First-principles data

compound	space group	method	formation energy [eV/atom]
titanium vanadium carbide Ti2VC3	No. 71	DFT-r2SCAN	-0.83
Zr16TlPbC8Te6	Amm2	DFT-PBEsol	-0.92
Al1 H1 O4 Sr3	No. 140	DFT-r2SCAN	-2.77
yttrium iron nickel silicide YFeNiSi2	No. 119	DFT-r2SCAN	-0.71